H atom loss from gaseous SnH2(NH2) to form SnH(NH2); r2SCAN-D4//ωB97X-D3(BJ) (remark: not checked against measurements); energy required to break the bond at T = 0 K 1.59 eV
amorphous In-Ga-Zn oxide (In:Ga:Zn = 1:3:6), O atom (bonded to 2 In and 1 Zn; to 1 In and 2 Zn without the defect; 1.62 Å from the defect) at interstitial H (charge -1; as a hydroxyl; nearest metals Zn at 2.4 Å, Zn at 2.7 Å, In at 2.7 Å, In at 2.7 Å and In at 2.8 Å); LAK on r2SCAN geometries (remark: such values missed their lab check; a learned potential made the glass; metals trap two of the electrons, and in HSE06 such forms are almost never as stable as charge +1; includes a lasting rearrangement of the glass; the sign means little, as η is near 1); C_Q(¹⁷O) -3.60 MHz
Y–O bond cleavage in YCl2(H2O)-OY(OH)2(H2O) (a cluster model of Y2O3) by HCl in aqueous solution, 3 further explicit waters, etchant at 1 mol/L, its parts already together, an alternative to the lowest path found, a path on which the metal first binds the new group; ωB97M-V/SMD//B3LYP-D4 (remark: this method missed its lab check; the metal has fewer neighbors than in many solids, so may react far more easily than its film; the metal may hold too few waters; ωB97M-V's barriers on metals are below measured ones; forms with a further bridge, which can be much lower, were left out); activation free energy at 25 °C (largest rise from the reactants or any earlier minimum) 72.5 kJ mol⁻¹
a free-standing (101) film of 8 cation layers cut from polar orthorhombic (Pca21) ZrO2, polar axis c, 1×2 cell, with 1 × (O²⁻ added on the positive face and O²⁻ taken off on the negative face) per 74 Å² cell; one-shot HSE06 on r2SCAN+rVV10 orbitals and geometries (remark: not checked against measurements; the k-mesh can miss a band edge); ionisation energy of the positively polarised face 7.27 eV; ionisation potential at the negatively polarised face 6.87 eV; electron affinity of the positive polar surface 2.33 eV; depth of the conduction band minimum below the vacuum level of the negative polar face 1.92 eV; calculated bandgap (counting any surface states) 4.94 eV
gaseous Mo(iPr-amd)3, iPr-amd: N,N'-diisopropylacetamidinato; PBE0-D3(BJ); shortest Mo-N bond length (center to ligand) 2.158 Å; longest Mo-N bond length, centre to ligand 2.185 Å; q_IAO of the central Mo 1.20 e; q_Bader(Mo), central atom 1.84 e
Ni(CH2CHCH2)Cp adsorbed on Al/Ni-terminated NiAl(110); detailed balance with unit sticking on r2SCAN+rVV10//rev-vdW-DF2 (remark: the same calculation in rev-vdW-DF2 missed its lab check on binding energies); base-10 logarithm of the desorption rate constant in s⁻¹ at 200 °C 10.1; base-10 logarithm of the desorption rate constant in s⁻¹ at 300 °C 11.2; base-10 logarithm of the desorption rate constant in s⁻¹ at 400 °C 11.9
γ-CuBr; rev-vdW-DF2; highest phonon wavenumber, LO-TO splitting not included 167 1/cm; zero-point vibrational energy (ZPVE) 0.019 eV/atom; vibrational contribution to the molar entropy at 298 K, per mole of formula units 94.1 J/(mol K)
adsorbed CH2CHCHCH2 on Rh(211); r2SCAN+rVV10//rev-vdW-DF2 (remark: the same calculation in rev-vdW-DF2 missed its lab check; the slab's lower magnetic state isn't used); surface binding energy of the adsorbate, E_b (negative if bound) -3.29 eV; E_f (vs. CH4(g), H2(g)) 2.05 eV
amorphous SiO2 surface bearing 4.1 OH groups per nm², reaction O-H* + Ru(EtCp)2 → O-Ru(EtCp)* + EtCpH (Ru(EtCp)2 = bis(ethylcyclopentadienyl)ruthenium) at a full inhibitor layer of methanesulfonic acid (bound by MeSO3H + OH* → CH3SO3* + H2O; 3.4 per nm²), 1.45 nm² cell, gas at 10 Pa; transition-state theory on r2SCAN+rVV10 (remark: not checked against measurements; a spectator ligand has slipped on or left its metal; one patch of a glass that a learned potential made; the slab has a lower form; with estimated vibrations); log10(net TOF / s⁻¹) at 150 °C, without competing reactions -38.3; log10(net TOF / s⁻¹) at 250 °C, without competing reactions -31.6; log10(net TOF / s⁻¹) at 350 °C, without competing reactions -27.1
amorphous Si40C44H60 (SiC:H, [H] = 42 at.%), reaction Si-H + HCl → Si-Cl + H2 of one molecule with one Si-H bond, at one 1.49 Å bond picked for a low transition state and for a low product, with the attacked Si bonded to 1 H and 3 C, and the leaving H to 1 Si; transition-state theory on r2SCAN+rVV10 (remark: not checked against measurements; the glass is a bond-switching model; no tunnelling or back reaction); log₁₀(k_0/s⁻¹) at 25 °C, with the zero-point term absorbed into the prefactor k_0 13.5; log10 of the reaction rate constant k in s⁻¹ at 400 °C, starting from the molecular precursor state beside the bond 8.6; base-10 logarithm of the per-bond reaction rate in s⁻¹ under equilibrium with the gas phase (p = 1 bar, T = 400 °C) 0.6; log₁₀(k_0/s⁻¹) at 400 °C, with the zero-point term absorbed into the prefactor k_0 13.3; log10 of the reaction rate constant k in s⁻¹ at 900 °C, starting from the molecular precursor state beside the bond 10.6; base-10 logarithm of the per-bond reaction rate in s⁻¹ under equilibrium with the gas phase (p = 1 bar, T = 900 °C) 3.1
Si dangling bond with two Ge back bonds and one O back bond near the interface between a HfO2/SiO2 stack and Si0.75Ge0.25(001) strained to the Si lattice constant, 0.4 Å into the Si0.75Ge0.25 from interface 4, the lower (001) face of Si0.75Ge0.25 against SiO2, total charge 0, reaction: among the atoms of Si-Cl + H2O, a step that breaks Si-Cl and forms Si-O, Hf-Cl and Cl-H; r2SCAN (remark: one path at one site in one model; the reactants have a lower arrangement; not checked against measurements); IS energy vs. isolated neutral passivated site + H2O(g) 0.21 eV
4H-SiC, Be on the C site (Be_C), on the quasi-cubic site of C, net spin 1 μB at charge -1 and 0 μB at charge -2; HISS (remark: the same atoms are lower as another defect; such barriers missed their lab check, and real ones can be far lower); electron capture barrier E_b (classical, CCD, initial charge state q = -1) 0.25 eV; electron capture barrier from Marcus theory (initial charge state -1) 0.23 eV; activation barrier for capture of a hole at charge -2, Marcus model 2.43 eV
one Cu atom on free-standing pristine monolayer 1H-WSe2, where it lands; r2SCAN+rVV10 (remark: this method missed its lab check); normal distance to the central plane of the 2D layer 2.97 Å
gaseous ReOCl⁻, doublet, anion of: chlorooxorhenium; ωB97X-D3(BJ); net atomic charge of rhenium in the Hirshfeld scheme -0.24 e; net atomic charge of oxygen in the Hirshfeld scheme -0.40 e; net atomic charge of chlorine in the Hirshfeld scheme -0.36 e; net Hirshfeld spin population at the Re site 1.04; net Hirshfeld spin population at the O site -0.04; net Hirshfeld spin population at the Cl site 0.00
c-In2O3, Mo on the In site (Mo_In), on the In site with 6 O neighbours at a mean 2.19 Å, net spin 1 μB at charge +2 and 2 μB at charge +1, in a metastable form at charge +2; DD-r2SCAN (remark: such values missed their lab check); vertical photoluminescence energy for electron capture at charge +2 0.13 eV; vertical optical ionization energy, electron to the conduction band, initial charge state +1 2.01 eV
SiF3N(CH3)2–MoSi2(110) adsorption system (tetragonal substrate, molybdenum/silicon surface termination); detailed balance with unit sticking on optB88-vdW//rev-vdW-DF2 (remark: the same calculation in rev-vdW-DF2 missed its lab check on binding energies); base-10 logarithm of the desorption rate constant in s⁻¹ at 200 °C 10.3; base-10 logarithm of the desorption rate constant in s⁻¹ at 300 °C 11.6; base-10 logarithm of the desorption rate constant in s⁻¹ at 400 °C 12.5